Calculated properties

LDA run on rock-salt CaO [Fm-3m], +1.8% [110]/[001] shear strain finished: energy relative to the unstrained structure = 1.087 meV per atom, τ = 1.471 GPa
r2SCAN run on monoclinic CdZn2SeTe2 [P2], uniaxial strain ε = +1.2% along [010] finished: energy relative to the unstrained structure = 0.780 meV per atom, axial stress under uniaxial loading (tensile positive) = 0.814 GPa
optB88-vdW run on cubic intermetallic ZrRhBi [F-43m], -1% (001) biaxial strain finished: energy relative to the unstrained structure = 2.887 meV per atom, mean in-plane stress (negative in compression) = -2.072 GPa
BEEF-vdW run on trigonal SiGe [P-3m1], -1.5% (0001) biaxial strain finished: energy relative to the unstrained structure = 6.284 meV per atom, mean in-plane stress (negative in compression) = -3.039 GPa
r2SCAN run on rhombohedral PbB2SnO6 [R-3], uniaxial strain ε = +2% along [0001] finished: energy relative to the unstrained structure = 1.131 meV per atom, axial stress under uniaxial loading (tensile positive) = 1.516 GPa
BEEF-vdW run on ZrPtSn [F-43m], -1.5% uniaxial strain along [001] finished: energy relative to the unstrained structure = 2.165 meV per atom, axial stress under uniaxial loading (tensile positive) = -2.097 GPa
MACE-MPA-0+D3(BJ) (machine-learned potential) run on orthorhombic SrHfO3 (strontium hafnium oxide) [Cmcm], +1.5% (001) biaxial strain finished: energy relative to the unstrained structure = 5.319 meV per atom, mean in-plane stress (negative in compression) = 4.128 GPa
PET-OMat-S (machine-learned potential) run on cubic ZrPtGe (zirconium platinum germanide) [F-43m], (001) plane strained biaxially by -4.5%, remaining dimensions unchanged finished: energy relative to the unstrained structure = 90.60 meV per atom, mean in-plane stress (negative in compression) = -17.87 GPa
PBEsol run on rhombohedral CdZn2In2O6 (cadmium zinc indium oxide) [R3m], -3% (11-20) biaxial strain (remark: doubtful: two programs disagree under PBEsol) finished: energy relative to the unstrained structure = 12.06 meV per atom
PBEsol run on beta-Ga2O3, (001) plane strained biaxially by +2%, remaining dimensions unchanged finished: energy relative to the unstrained structure = 10.12 meV per atom, mean in-plane stress (negative in compression) = 7.413 GPa
PBEsol run on Mg5ZnO6 [R32], +0.5% biaxial strain in the (0001) plane finished: energy relative to the unstrained structure = 0.358 meV per atom, mean in-plane stress (negative in compression) = 1.235 GPa
r2SCAN run on tetragonal TiSiC2 [P-4m2], uniaxial strain ε = -1% along [001] finished: energy relative to the unstrained structure = 0.853 meV per atom, axial stress under uniaxial loading (tensile positive) = -2.252 GPa